Simulation summary

r2SCAN+rVV10 predicts that the reaction Si-OH + CH3OH → Si-OCH3 + H2O of one molecule with one Si-OH bond in a-SiO2 (1 OH per 6 Si, Si36O75H6 supercell) (at one 1.61 Å bond picked as typical, with the attacked Si bonded to 4 O, and the leaving O to 1 H and 1 Si at an angle of 127° to the bond, before the molecule comes) (remark: the glass is a bond-switching model) has an atoms-in-molecules (AIM) charge on the Si undergoing attack of 3.26 e and a partial charge (Bader) on the leaving O of -1.48 e.